Computed values

A sheet of SeTeW (#186) (layer count 3) was studied in rVV10, where its cleavage energy equals 0.53 J/m².